DFT results

Crystal	Space group	System	observed	Functional	Calculated VBM–CBM gap [eV]
InAlO3	R3c	+0.5% biaxial strain in the (0001) plane	-	PBE0@PBE	4.48
W3TaSe4Te4	Pmm2, #25	-	-	r²SCAN	0.00
Mo7CrN8	P3m1, #156	+3.6% biaxial strain parallel to (0001)	-	GGA-PBEsol	0.00
ScAlN2	R-3m, #166	ordering with R-3m symmetry, 12% of pairs unlike	-	r²SCAN	0.48
ScB3P4	Amm2, #38	-	-	HSE	0.00
NaAgCl2	P4/mmm, #123	-	-	GW (G0W0 from PBEsol)	2.87
GeSi2O6	C2, #5	+1.6% biaxial (100) strain at constant perpendicular cell length	-	GGA-PBEsol	4.63
karrooite (MgTi2O5)	-	-1% biaxial strain parallel to (100)	unstrained MgTi2O5 (Cmcm): band gap = 3.6 eV (298 K)	r²SCAN	3.23
Sb2Se2Te	R-3m, #166	+3% biaxial (0001) strain at constant perpendicular cell length	-	GW (G0W0 from PBE)	0.41
TiSn3S8	R-3m, #166	+2.25% biaxial strain parallel to (0001)	-	GLLB-SC	1.32
Sn3PbSe2Te2	I4/mmm, #139	+3% biaxial strain parallel to (001)	-	r²SCAN	0.00
Sc3MoN	Pm-3m, #221	-	-	GGA-PBEsol	0.00